DFT results

| Crystal | Case | Functional | Remark | E(0/-1) − E_V, with E_V of Ge [eV] |
|---|---|---|---|---|
| H interstitial near the GeO2–Ge(001) interface | 0.3 Å from interface 2 in a-GeO2, bonded to 1 O for q = +1 and to 1 O for q = -1 | TASK | one site in one model; a metastable level in HSE06; includes a wider rearrangement of the stack; the H stays a proton, with its electrons on the stack's own atoms; the same calculation in HSE06 missed its lab check | 0.45 |